formula & system & method & harmonic ¹⁶O → ¹⁸O isotope shift for the defect O atom [cm^-1] \\
\hline
germanium (Ge) & S-O pair (S_{Ge}–O_{i}), at the measured lattice, charge 0, C1 symmetry, local vibrational mode: the 2nd highest of 4 & r2SCAN & -15.5 \\